{"formula": "tetragonal Cu2 P1 S4", "sg": "I-42m", "case": "(100) facet, 13.3 Å thick layer", "xc": "HSE06", "DOS within ~0.2 eV of E_F [states/eV per atom]": 0.617}